Computed values

With r²SCAN, from the optical spectrum, we obtain for tetragonal MgTi$_{3}$N$_{4}$ in I4/mmm, #139 a free-carrier plasma energy of 5.23 eV.
Calculations on cubic ZnGa$_{5}$O$_{8}$ in F-43m, #216 with r²SCAN, from the optical spectrum yield a free-carrier plasma energy of 2.99 eV.